First-principles data

At the r²SCAN+D3(BJ) level, a neutral interstitial H atom in MoGaO4 (space group I4_1md) (relative to the pure elements, supercell of 36 atoms) (remark: doubtful: it includes the strain energy of another functional's geometry) shows a defect formation energy of -0.19 eV. At the HSE06 level, Cs2PdTe2 (space group C2/m) shows a calculated band gap of 1.29 eV. At the TASK level, a neutral Li interstitial in MgHgTe2 (space group P-4m2) (32-atom cell) shows a calculated widest gap near the Fermi level of 1.447 eV and a calculated gap between filled and empty levels of 0.000 eV. According to PBEsol, Sr3CaO4 (space group Pm-3m) has a mean electron mass of 0.52 m_e. According to r²SCAN+rVV10, a neutral vacancy on the Mo sublattice in ZrTaMo2S8 (space group P-6m2) (relative to the pure elements, supercell of 36 atoms) has a defect formation energy of 5.89 eV. According to LDA, a (010) slab of Ca2AlSi (about 11 Å thick, orientation given in the ordered crystal's axes, with strontium in place of the outermost calcium) has a density of states within about 0.2 eV of the Fermi level of 0.503 states/eV per atom. At the r2SCAN level, a 2D slab of Ta5S8 shows a calculated gap between filled and empty levels of 0.000 eV. According to HSE06, a neutral Zn-on-Sn antisite in ZnGa2SnN4 (space group I-4) (cell size N_atoms = 40) (remark: doubtful: the run may have ended in a false, metastable or unconverged electronic or spin state) has a calculated gap between filled and empty levels of 0.000 eV. At the LAK level, BaSrIr2 (space group Pmc2_1) (remark: doubtful: it includes the strain energy of another functional's geometry) shows an energy of mixing from BaIr and SrIr in the Pnma structure of 8.394 meV/atom. At the r²SCAN+D3(BJ) level, Pd4Cu5 (space group I4/mmm) shows a volume of 12.9 Å³/atom. According to r2SCAN, a 2D slab of Re2SSeTe2 (space group P-1) (1L) has an electron affinity of 3.95 eV. At the r2SCAN level, Cl incorporated on the Te sublattice in Sc2AsTe (space group R-3m) (site fraction 1/7) shows a lattice constant a of 3.966 Å, a lattice constant c of 20.01 Å, a mean distance from the doped site to its 6 nearest neighbours of 3.019 Å and a change in volume per atom of -0.923 %. At the BEEF-vdW level, Ca incorporated on the Mn sublattice (5-fold site) in Mn3N2 (space group I4/mmm) (site fraction 1/24) shows a density of states within about 0.4 eV of the Fermi level of 0.568 states/eV per atom, a spin polarisation near the Fermi level of 6.58 %, a net spin moment of the cell of 3.344 μB and a largest spin moment on one atom of 2.980 μB. At the r2SCAN level, Ti incorporated on the Hf sublattice in HfCoGe2 (space group P4/nmm) (site fraction 1/8) shows a substitution energy of 0.40 eV. At the HSE06 level, the (001) face of Mn3P (space group Cmcm) (thickness t = 3.4 Å) (remark: not the ground state) shows a density of states within about 0.2 eV of the Fermi level of 0.343 states/eV per atom, a spin polarisation near the Fermi level of -21.32 % and a largest spin moment on one atom of 4.108 μB. At the PET-OMat-S (machine-learned potential) level, Pb2Sn4S3Se3 (space group P2/m) (remark: without LO-TO splitting) shows a top optical phonon of 194 cm-1. At the HSE06 level, the (100) surface of Mg2GaAl2 (space group P2/m) (13.0 Å film) (remark: doubtful: it includes the strain energy of another functional's geometry) shows a surface energy of 0.78 J/m2. At the PBEsol level, the (010) face of Sn4OF6 (space group P2_12_12_1) (thickness t = 10.7 Å) shows an ionization energy of 5.58 eV. At the HSE06 level, the (100) face of VRh (space group Cmmm) (thickness t = 14.4 Å) (remark: doubtful: it includes the strain energy of another functional's geometry) shows a surface energy of 3.26 J/m2. At the HSE12 level, the (101) surface of Pt2Ag3 (space group I4/mmm) (8.3 Å film) (remark: doubtful: it includes the strain energy of another functional's geometry) shows a surface energy of 1.14 J/m2. According to optB88-vdW, ScIn4N5 (space group Cm) (remark: doubtful: it includes the strain energy of another functional's geometry) has an energy of formation of -0.52 eV/atom. At the HSE06 level, C incorporated on the P sublattice in LaPd4P2 (space group P4_2/mnm) (site fraction 1/8) shows a density of states within about 0.4 eV of the Fermi level of 0.368 states/eV per atom. At the r2SCAN level, C incorporated on the N sublattice (next to 3 Mo and 3 Ru) in Mo2CrRuN4 (space group P-3m1) (site fraction 1/16) shows a lattice constant a of 2.877 Å, a lattice constant c of 10.93 Å, a mean distance from the doped site to its 6 nearest neighbours of 2.145 Å and a change in volume per atom of 3.121 %. At the PBEsol level, Cd incorporated on the Ga sublattice (site 3 of 4) in CaNi4Ga8 (space group C2/m) (site fraction 1/16) shows a substitution energy of 0.73 eV. At the SOGGA11 level, a neutral Sc vacancy in Y3Sc2 (space group R-3m) (35-atom cell) shows a density of states within about 0.4 eV of the Fermi level of 1.756 states/eV per atom. At the LDA level, the (11-20) face of Ti2GaC (space group R-3m) (thickness t = 4.6 Å) (remark: doubtful: it includes the strain energy of another functional's geometry) shows a surface energy of 2.76 J/m2. At the HSE12s+SOC level, CsBeCuS2 (space group Cmme) shows a calculated widest gap near the Fermi level of 3.139 eV and a calculated gap between filled and empty levels of 3.139 eV. According to r2SCAN, a neutral Sr-on-Bi antisite (site 2 of 2) in Sr3BiO6 (space group R-3) (cell size N_atoms = 40) has a mean outward shift of the defect site's first shell of neighbours of 0.306 Å and a largest shift of a host atom of 0.366 Å. According to MS-PBEl, Pt7Cu5 (space group Pmm2) has an energy of formation of -0.13 eV/atom. At the r2SCAN level, the (100) face of W2RuNi (space group I4/mmm) (thickness t = 3.8 Å) shows a surface energy of 3.13 J/m2. At the r2SCAN level, Ge incorporated on the In sublattice in CuIn (space group P6_3/mmc) (site fraction 1/12) (remark: doubtful: a reported test of magnetic order or of stability may not show what is said of it) shows a density of states within about 0.4 eV of the Fermi level of 0.304 states/eV per atom. At the PBEsol level, S substituting for F in Rb2NaTiF6 (space group Fm-3m) (1 in 24) shows a density of states within about 0.4 eV of the Fermi level of 0.410 states/eV per atom, a spin polarisation near the Fermi level of 79.69 %, a net spin moment of the cell of 3 μB and a largest spin moment on one atom of 0.721 μB.